| crystal | space group | system | theory | result | observed |
|---|---|---|---|---|---|
| Rh2Ni3Al10 | P4/mmm, #123 | (001) in-plane biaxial strain of +4.5% | PBEsol | a-axis lattice constant 4.357 angstrom; unit cell dimension c 13.21 angstrom; D_calc 4.316 g/cm^3; avg. NN distance r_NN 2.533 angstrom; shortest center-to-vertex distance in the Ni coordination polyhedron 2.509 angstrom; longest Ni–X distance (X = first-shell neighbor) 2.662 angstrom | - |
| delta-tungsten mononitride | - | +1.6% uniaxial strain parallel to [1-100] | PBE | a-axis lattice constant 2.904 angstrom; unit cell dimension c 2.891 angstrom; D_calc 15.70 g/cm^3; avg. NN distance r_NN 2.204 angstrom; shortest center-to-vertex distance in the W coordination polyhedron 2.204 angstrom; longest W–X distance (X = first-shell neighbor) 2.217 angstrom | unstrained WN (delta, hexagonal, P-6m2): a = 2.893, c = 2.826 Å; unstrained WN (hexagonal, P-6m2): density = 15940 kg/m³, or 15.94 g/cm³ |
| Ti2CuAl | P4/mmm, #123 | - | PBEsol | a-axis lattice constant 3.810 angstrom; unit cell dimension c 4.029 angstrom; D_calc 5.289 g/cm^3; avg. NN distance r_NN 2.694 angstrom | - |
| Li2Ca2SbAs | Pmm2 | -2.4% uniaxial strain along [100] | PBE | a-axis lattice constant 4.091 angstrom; unit cell dimension b 4.454 angstrom; unit cell dimension c 7.725 angstrom; D_calc 3.429 g/cm^3; avg. NN distance r_NN 2.741 angstrom; shortest center-to-vertex distance in the Ca coordination polyhedron 3.144 angstrom | - |
| WMo3S2Te6 | Imm2 | - | rev-vdW-DF2 | a-axis lattice constant 3.436 angstrom; unit cell dimension b 27.69 angstrom; unit cell dimension c 5.953 angstrom; D_calc 7.631 g/cm^3; avg. NN distance r_NN 2.623 angstrom; shortest center-to-vertex distance in the S coordination polyhedron 2.427 angstrom | - |
| Sc2InN3 | Immm | -1.2% biaxial strain in the (001) plane | PBEsol | a-axis lattice constant 3.181 angstrom; unit cell dimension b 4.485 angstrom; unit cell dimension c 9.649 angstrom; D_calc 5.953 g/cm^3; avg. NN distance r_NN 2.211 angstrom; shortest center-to-vertex distance in the N coordination polyhedron 2.196 angstrom | - |
| Sn2S3Se | - | ultrathin sheet | PBEsol | a-axis lattice constant 3.684 angstrom; unit cell dimension b 6.374 angstrom; avg. NN distance r_NN 2.591 angstrom; thickness excluding van der Waals radii 3.094 angstrom | - |
| Cu2NiWO6 | R3 | - | PBEsol | a-axis lattice constant 5.048 angstrom; unit cell dimension c 13.80 angstrom; D_calc 7.618 g/cm^3; avg. NN distance r_NN 1.934 angstrom | - |